an O vacancy near the interface of Al2O3 on 4H-SiC(0001), 2.9 Å into the amorphous Al2O3 from interface 1, the Si face, (0001), of 4H-SiC against Al2O3, at a site bonded to 3 Al | TASK (remark: one site in one model; shallow levels aren't counted; includes a wider rearrangement of the stack; a lower structure may be missing) | stable charge with the Fermi level at the VBM of 4H-SiC 2 e | stable charge with the Fermi level at the CBM of 4H-SiC 0.00 e
interstitial C near the interface of SiO2 on 4H-SiC(11-20), 0.8 Å into the amorphous SiO2 from interface 1, bonded to 1 C + 1 O at charge +2, bonded to 1 C + 1 O + 1 Si at charge 0 | TASK (remark: one site in one model; shallow levels aren't counted) | stable charge with the Fermi level at the VBM of 4H-SiC 2 e | stable charge with the Fermi level at the CBM of 4H-SiC 0.00 e